First-principles data

* tetragonal ordered Mg0.5Zn0.5Se (space group P-4m2), antimony dopant on a magnesium site (SbMg), an ordered alloy: r2SCAN+rVV10 with HSE06 band edges (remark: a charge may not be stable) highest stable charge 3 e
* Ge4SeS3 (space group P-1), interstitial Pd, an ordered alloy: HSE06 (remark: a lower state may be missing; a further charge may be stable; a charge may not be stable; this method missed its lab check) highest stable charge 2 e
* wurtzite BeO (space group P63mc), interstitial gold (Au_i): HSE06 (remark: a lower state may be missing; the carriers may be the host's own; a charge may not be stable; a further charge may be stable; this method missed its lab check) highest stable charge 4 e
* orthorhombic ordered Mg0.5Zn0.5O (space group Pmc21), interstitial silver (Ag_i), an ordered alloy: HSE06 (remark: a lower state may be missing; this method missed its lab check) highest stable charge 2 e, lowest stable charge 0.00 e
* zinc-blende GaP (space group F-43m), niobium dopant on a gallium site (NbGa): HSE06 highest stable charge 1 e, lowest stable charge -1 e
* rock-salt PbSe (space group Fm-3m), ruthenium dopant on a lead site (RuPb): r2SCAN+rVV10 with HSE06 band edges (remark: a charge may not be stable; this method missed its lab check) highest stable charge 3 e
* InAl3P4 (space group P-43m), interstitial Fe, an ordered alloy: DD-RSH-CAM (remark: a lower state may be missing; this method missed its lab check) highest stable charge 2 e, lowest stable charge 0.00 e
* cubic ordered Mg0.75Cd0.25Te (space group P-43m), interstitial carbon (C_i), an ordered alloy: DD-RSH-CAM (remark: a lower state may be missing; a further charge may be stable; this method missed its lab check) highest stable charge 3 e, lowest stable charge -2 e